compound	system	theory	remark	E_ads of the unreacted molecule (negative = bound) [eV]	reaction energy from separated reactants to separated products [eV]	ΔE_rxn from the separated reactants to the separated products, at the most favourable site found [eV]	reaction energy excluding product desorption (separated reactants to adsorbed products) [eV]	E_des (product) [eV]
α-cristobalite SiO2(101) with single silanols (one OH per surface Si) at 4.9 per nm²	reaction O-WF5* + BH3 → O-WHF4* + BH2F (ligand swap with a co-reactant; following O-H* + WF6 → O-WF5* + HF; the grafted W is bonded to one O of the surface), periodic surface cell, 1.63 nm²	HSE06-D3(BJ)//r²SCAN+rVV10	not checked against measurements	-0.96	0.10	0.11	-0.42	0.52